{"formula": "Zr5ZnSb3", "sg": "P63/mcm", "xc": "PET-MAD corrected by r²SCAN", "latent heat of fusion per unit volume of the cold crystal [kJ/cm³]": 2.90}
{"formula": "FeNiRb2O4", "sg": "Pc", "xc": "r²SCAN+U", "mean atomic volume [Å^3/atom]": 17}